crystal, case, theory, remark, result
TiSi2O6 (amorphous), "reaction Ti-O + NH3 → Ti-NH2 + H-O of one molecule with one Ti-O bond, bond selected as typical, Ti–O distance 1.93 Å, first shell of 5 O for the attacked Ti and 3 Ti for the leaving O, Ti–O–Ti angles involving the bond 92°, 128°", r²SCAN+rVV10, this method missed its lab check on reaction energies; a learned potential made the glass; other bonds change too; the search is unsure in glasses with a metal, free energy change of the reaction at 25 °C with every gaseous species at 1 bar 0.85 eV; free energy change of the reaction at 400 °C with every gaseous species at 1 bar 1.48 eV; free energy change of the reaction at 900 °C with every gaseous species at 1 bar 2.27 eV
amorphous hydrogenated carbon (a-C:H) containing 36 at.% hydrogen (C96H54 model), "reaction C=C + HCl → C(Cl)-CH of one molecule with one C=C bond, typical C=C site, d = 1.36 Å, attacked C bonded to 3 C, opposite C bonded to 3 C at 117° and 117° to the C=C bond", r²SCAN+rVV10, this method missed its lab check on reaction energies; the glass is a bond-switching model, free energy change of the reaction at 25 °C with every gaseous species at 1 bar 1.91 eV; free energy change of the reaction at 400 °C with every gaseous species at 1 bar 2.57 eV; free energy change of the reaction at 900 °C with every gaseous species at 1 bar 3.43 eV
MgSiO3 (amorphous), "reaction Si-O + H2 → Si-H + H-O of one molecule with one Si-O bond, at one 1.65 Å bond chosen for a low-energy saddle point, where the Si under attack has 4 O neighbours and the leaving O has 1 Si and 2 Mg, its other bonds lying at 93° and 113° to this one", r²SCAN+rVV10, this method missed its lab check on reaction energies; a learned potential made the glass; other bonds change too; the search is unsure in glasses with a metal, free energy change of the reaction at 25 °C with every gaseous species at 1 bar 1.62 eV; free energy change of the reaction at 400 °C with every gaseous species at 1 bar 2.09 eV; free energy change of the reaction at 900 °C with every gaseous species at 1 bar 2.70 eV
silicon-rich amorphous SiN:H network in which H makes up 13% of the atoms (Si52N56H16 cell), "reaction Si-N + HCl → Si-Cl + H-N of one molecule with one Si-N bond, for cleavage of one 1.78 Å bond selected for a low saddle-point energy, between the attacked Si (bonded to 3 N, 1 Si) and the leaving N (bonded to 3 Si, at 103° and 113° to the bond)", r²SCAN+rVV10, this method missed its lab check on reaction energies; the glass is a bond-switching model; the attacked bond doesn't fully break, free energy change of the reaction at 25 °C with every gaseous species at 1 bar -0.19 eV; free energy change of the reaction at 400 °C with every gaseous species at 1 bar 0.40 eV; free energy change of the reaction at 900 °C with every gaseous species at 1 bar 1.16 eV
amorphous SiOCN containing 11 atomic percent hydrogen (modeled as Si40O40N18C10H14), "reaction Si-O + HBr → Si-Br + H-O of one molecule with one Si-O bond, local geometry of one site selected for a low transition state: Si–O 1.63 Å, Si–O–Si 156°, 4 O nearest neighbours at the attacked Si, 2 Si at the leaving O", r²SCAN+rVV10, this method missed its lab check on reaction energies; the glass is a bond-switching model, free energy change of the reaction at 25 °C with every gaseous species at 1 bar 0.64 eV; free energy change of the reaction at 400 °C with every gaseous species at 1 bar 1.23 eV; free energy change of the reaction at 900 °C with every gaseous species at 1 bar 1.98 eV
borophosphosilicate glass (BPSG) with 3 B and 2 P atoms per 14 Si atoms (Si28B6P4O75 cell), "reaction B-O + HBr → B-Br + H-O of one molecule with one B-O bond, attack on the B of one BO3 unit, at a 1.35 Å bond selected for a low-lying product, leaving O shared by 1 B and 1 Si at an angle of 134°", r²SCAN+rVV10, this method missed its lab check on reaction energies; the glass is a bond-switching model; the attacked bond doesn't fully break, free energy change of the reaction at 25 °C with every gaseous species at 1 bar 0.22 eV; free energy change of the reaction at 400 °C with every gaseous species at 1 bar 0.85 eV; free energy change of the reaction at 900 °C with every gaseous species at 1 bar 1.65 eV
InGaZnO4 (amorphous), "reaction Ga-O + CH3OH → Ga-OCH3 + H-O of one molecule with one Ga-O bond, one typical scissile bond of 2.01 Å, first coordination shell of the attacked Ga: 5 O, of the leaving O: 2 Ga, 2 Zn at 89°, 106° and 126° from the bond", r²SCAN+rVV10, this method missed its lab check on reaction energies; a learned potential made the glass; other bonds change too; the search is unsure in glasses with a metal; the molecule falls apart with no barrier; includes a lasting rearrangement of the glass, free energy change of the reaction at 25 °C with every gaseous species at 1 bar 1.98 eV; free energy change of the reaction at 400 °C with every gaseous species at 1 bar 2.75 eV; free energy change of the reaction at 900 °C with every gaseous species at 1 bar 3.74 eV
SrTiO3 (amorphous), "reaction Sr-O + HF → Sr-F + H-O of one molecule with one Sr-O bond, at one typical 2.66 Å bond of the attacked SrO6 unit, leaving-group O attached to 1 Ti and 3 Sr, its other bonds at 96°, 98° and 107° to this one", r²SCAN+rVV10, this method missed its lab check on reaction energies; a learned potential made the glass; other bonds change too; the search is unsure in glasses with a metal; the molecule falls apart with no barrier, free energy change of the reaction at 25 °C with every gaseous species at 1 bar -0.58 eV; free energy change of the reaction at 400 °C with every gaseous species at 1 bar 0.00 eV; free energy change of the reaction at 900 °C with every gaseous species at 1 bar 0.75 eV
organosilicate glass (SiCOH) with CH2 as a quarter of its bridges (modelled as Si32C16O48H32), "reaction Si-C + H2S → Si-SH + H-C of one molecule with one Si-C bond, at one 1.87 Å bond picked for a low transition state, with the attacked Si bonded to 2 O and 2 C, and the leaving C to 2 H and 2 Si at angles of 109°, 110° and 111° to the bond", r²SCAN+rVV10, this method missed its lab check on reaction energies; the glass is a bond-switching model, free energy change of the reaction at 25 °C with every gaseous species at 1 bar 1.00 eV; free energy change of the reaction at 400 °C with every gaseous species at 1 bar 1.61 eV; free energy change of the reaction at 900 °C with every gaseous species at 1 bar 2.38 eV
Nb2O5 (amorphous), "reaction Nb-O + HCl → Nb-Cl + H-O of one molecule with one Nb-O bond, local geometry of one site selected for a low transition state: Nb–O 1.79 Å, Nb–O–Nb 144°, 6 O nearest neighbours at the attacked Nb, 2 Nb at the leaving O", r²SCAN+rVV10, this method missed its lab check on reaction energies; a learned potential made the glass; other bonds change too; the search is unsure in glasses with a metal; the molecule falls apart with no barrier; the attacked bond doesn't fully break, free energy change of the reaction at 25 °C with every gaseous species at 1 bar -0.18 eV; free energy change of the reaction at 400 °C with every gaseous species at 1 bar 0.40 eV; free energy change of the reaction at 900 °C with every gaseous species at 1 bar 1.15 eV
Si42C10O64 model of amorphous silicon oxycarbide containing 9 at.% carbon and no hydrogen, "reaction Si-C + HCl → Si-Cl + H-C of one molecule with one Si-C bond, at one 1.97 Å Si–C bond selected for a low transition-state energy, attacked Si coordinated by 2 O and 2 C, leaving C by 4 Si at 84°, 104° and 129° to that bond", r²SCAN+rVV10, this method missed its lab check on reaction energies; the glass is a bond-switching model, free energy change of the reaction at 25 °C with every gaseous species at 1 bar 0.87 eV; free energy change of the reaction at 400 °C with every gaseous species at 1 bar 1.49 eV; free energy change of the reaction at 900 °C with every gaseous species at 1 bar 2.29 eV
SnO2 (amorphous), "reaction Sn-O + HBr → Sn-Br + H-O of one molecule with one Sn-O bond, one scissile bond of 2.23 Å selected for a low-lying transition state, with 6 O around the target Sn and 3 Sn around the leaving O, whose other bonds are at 99° and 147° to it", r²SCAN+rVV10, this method missed its lab check on reaction energies; a learned potential made the glass; other bonds change too; the search is unsure in glasses with a metal; the molecule splits at another bond first; the energy may include a settling of the glass, free energy change of the reaction at 25 °C with every gaseous species at 1 bar 1.21 eV; free energy change of the reaction at 400 °C with every gaseous species at 1 bar 1.82 eV; free energy change of the reaction at 900 °C with every gaseous species at 1 bar 2.62 eV
amorphous Ta3N5, "reaction Ta-N + NH3 → Ta-NH2 + H-N of one molecule with one Ta-N bond, at one 1.97 Å bond picked for a low transition state, with the attacked Ta bonded to 5 N, and the leaving N to 3 Ta at angles of 100° and 135° to the bond", r²SCAN+rVV10, this method missed its lab check on reaction energies; a learned potential made the glass; other bonds change too; the search is unsure in glasses with a metal; the attacked bond doesn't fully break, free energy change of the reaction at 25 °C with every gaseous species at 1 bar 0.35 eV; free energy change of the reaction at 400 °C with every gaseous species at 1 bar 1.01 eV; free energy change of the reaction at 900 °C with every gaseous species at 1 bar 1.86 eV
La2O3 (amorphous), "reaction La-O + H2 → La-H + H-O of one molecule with one La-O bond, one typical reaction site, bond length 2.86 Å, first shell of the attacked La: 8 O, of the leaving O: 4 La at 92°, 93° and 159° to the bond", r²SCAN+rVV10, this method missed its lab check on reaction energies; a learned potential made the glass; other bonds change too; the search is unsure in glasses with a metal; the molecule falls apart with no barrier, free energy change of the reaction at 25 °C with every gaseous species at 1 bar 0.95 eV; free energy change of the reaction at 400 °C with every gaseous species at 1 bar 1.45 eV; free energy change of the reaction at 900 °C with every gaseous species at 1 bar 2.11 eV
phosphosilicate glass (PSG) with P:Si = 1:8 (Si32P4O74 model), "reaction Si-O + H2S → Si-SH + H-O of one molecule with one Si-O bond, one bond chosen as representative, 1.62 Å long, coordination 4 O at the attacked Si and 2 Si at the leaving O, angle at that O 148°", r²SCAN+rVV10, this method missed its lab check on reaction energies; the glass is a bond-switching model, free energy change of the reaction at 25 °C with every gaseous species at 1 bar 2.01 eV; free energy change of the reaction at 400 °C with every gaseous species at 1 bar 2.64 eV; free energy change of the reaction at 900 °C with every gaseous species at 1 bar 3.44 eV
"a-SiO2 (1 OH per 6 Si, Si36O75H6 supercell)", "reaction Si-OH + H2S → Si-SH + H2O of one molecule with one Si-OH bond, at one 1.61 Å bond selected for a low transition-state energy, attacked Si coordinated by 4 O, leaving O by 1 H and 1 Si, Si–O–H angle 119°", r²SCAN+rVV10, this method missed its lab check on reaction energies; the glass is a bond-switching model, free energy change of the reaction at 25 °C with the by-product evolved as gas and every gaseous species at 1 bar 0.70 eV; free energy change of the reaction at 400 °C with the by-product evolved as gas and every gaseous species at 1 bar 0.69 eV; free energy change of the reaction at 900 °C with the by-product evolved as gas and every gaseous species at 1 bar 0.68 eV